Simulation summary

Q: What does rev-vdW-DF2 give for an ordered monolayer of the thiol C12H26S (R-SH → RS* + ½ H2, R = dodecyl) on unmodified silver (111) (grafting density 3.97 molecules/nm², 2 per simulation cell) (remark: without the metal adatoms that real thiolates bind)?
A: The tail gauche bond count is 0 per cell, the mean number of adsorbate–substrate bonds is 2.5 per molecule and the bond length ⟨r(S_mol–Ag_surf)⟩ is 2.58 Å.

Task: estimate the r2SCAN + spin-orbit coupling + a Boltzmann size-effect model result for Heusler Rh2CuSn (space group Fm-3m) (averaged over orientations, single crystal with fully diffuse surfaces) (remark: not checked against measurements; its bulk resistivity comes from a calculation that missed its lab check).
Answer: film resistivity ρ at t = 5 nm, T = 295 K 17.2 micro-ohm cm, film resistivity ρ at t = 10 nm, T = 295 K 11.6 micro-ohm cm, film resistivity ρ at t = 20 nm, T = 295 K 8.39 micro-ohm cm and film resistivity ρ at t = 50 nm, T = 295 K 6.24 micro-ohm cm

Q: What does ωB97X-D3(BJ) give for gaseous Nb((CH3)3CNH)(N(CH3)2)3(NH2)?
A: The dipole moment μ is 0.64 D.

Task: estimate the dielectric-dependent range-separated hybrid r2SCAN result for the Sb adatom defect in free-standing monolayer MoS₂ (2H phase).
Answer: lowest-energy charge state for a mid-gap Fermi level 0.00 e, upper limit of the stable charge-state range 1 e and most negative stable charge state -1 e

Task: estimate the scalar-relativistic r2SCAN result for the nickel–xenon neutral-atom pair in isolation (stationary Xe atom bombarded by Ni at the stated lab energy, classical treatment, repulsive wall only, lowest state found) (remark: not checked against measurements).
Answer: S_n(E = 145 eV) 265 eV Å², S_n(E = 434 eV) 515 eV Å², S_n(E = 1447 eV) 964 eV Å² and S_n(E = 4341 eV) 1530 eV Å²

Q: What does ωB97M-V//r2SCAN+rVV10 give for the reaction Cl* + H* → HCl(g) (recombinative desorption) with one atom from each of two neighbouring top atoms that aren't dimerised (SiH-Cl and GeH-H) on otherwise H-saturated Si(001)(2×1) (surface supercell of 2.36 nm²) (remark: r2SCAN+rVV10 missed its lab check on barriers; a lower path may exist)?
A: The barrier height is 2.25 eV and the E_a,rev (from adsorbed products) is 1.55 eV.

Q: What does PBE0-D3(BJ)/SMD//B3LYP-D4 give for hydrolysis of the Si–N bond in the silicon nitride cluster model Si(NHSiH₃)₂(NH₂)-NHSiH₃ by water in aqueous solution (model with 3 extra explicit waters, reacting associatively in pure water) (remark: this method missed its lab check; the change with temperature is unreliable; ωB97M-V's Si-N barriers are far below those from measured etch rates)?
A: The per-bond log10 TST rate (rate in s⁻¹) in water alone at T = 80 °C is -0.5 and the per-bond log10 TST rate (rate in s⁻¹) in water alone at T = 160 °C is 0.3.

Task: estimate the r2SCAN+rVV10 result for t-phase (P42/nmc) HfO₂ with La dopants on 6.25% of cation sites and both compensating (1.56%) and uncompensated (3.12%) vacancies on the O sublattice (unstressed, disorder represented by a single Hf₃₀La₂O₆₁ quasirandom cell) (remark: not checked against measurements; the tetragonal cell is distorted, and is tetragonal only on average).
Answer: shortest lattice parameter of the pseudocubic cell 5.105 Å, intermediate edge length of the pseudocubic cell 5.107 Å and longest pseudocubic axis 5.143 Å